Computed values

MnF3 (P321); r²SCAN with spin–orbit coupling; magnetic anisotropy constant -0.0084 MJ/m³; magnetic anisotropy energy -0.0025 meV per magnetic atom
Ni15Mn4V (P4/mmm); r²SCAN with spin–orbit coupling; magnetic anisotropy constant -0.059 MJ/m³; magnetic anisotropy energy -0.0059 meV per magnetic atom
Al2VO(BO3)2 (R32); r²SCAN with spin–orbit coupling; magnetic anisotropy constant -0.20 MJ/m³; magnetic anisotropy energy -0.18 meV per magnetic atom
CrMn2Co (P4/mmm); r²SCAN with spin–orbit coupling; magnetic anisotropy constant -0.96 MJ/m³; magnetic anisotropy energy -0.075 meV per magnetic atom
Cr2MnC (Cmcm); r²SCAN with spin–orbit coupling; magnetic anisotropy constant 0.093 MJ/m³; magnetic anisotropy energy 0.0079 meV per magnetic atom
AlCoCrB2 (Amm2); r²SCAN with spin–orbit coupling; magnetic anisotropy constant 0.34 MJ/m³; magnetic anisotropy energy 0.050 meV per magnetic atom
Ti2Ni9Pd (P4/mmm); r²SCAN with spin–orbit coupling; magnetic anisotropy constant 0.27 MJ/m³; magnetic anisotropy energy 0.046 meV per magnetic atom
CrAlSc2O6 (R3); r²SCAN with spin–orbit coupling; magnetic anisotropy constant -0.025 MJ/m³; magnetic anisotropy energy -0.016 meV per magnetic atom
C14 Fe2Hf (P6_3/mmc); r²SCAN with spin–orbit coupling; magnetic anisotropy constant -0.51 MJ/m³; magnetic anisotropy energy -0.070 meV per magnetic atom
Ga3Fe4V (Fmmm); r²SCAN with spin–orbit coupling; magnetic anisotropy constant 0.0030 MJ/m³; magnetic anisotropy energy 0.0005 meV per magnetic atom
AlCo8 (I4/mmm); r²SCAN with spin–orbit coupling; magnetic anisotropy constant -0.15 MJ/m³; magnetic anisotropy energy -0.012 meV per magnetic atom
C13H9MnNO5 (Imma); r²SCAN with spin–orbit coupling; magnetic anisotropy constant 0.0099 MJ/m³; magnetic anisotropy energy 0.020 meV per magnetic atom